1. an interstitial O2 molecule in amorphous InGaZnO4 of low density (5.24 g/cm³), at a site beside a void where it rests at charge 0 as a triplet O2 molecule, with O bonded to no metal, and O bonded to Zn at 2.40 Å: HISS (remark: a learned potential made the glass; not checked against measurements, and a related check on crystals missed; one site in one model) transition level below conduction band (0/-2) 0.72 eV, transition level below conduction band (0/-1) 1.03 eV, transition level below conduction band (-1/-2) 0.41 eV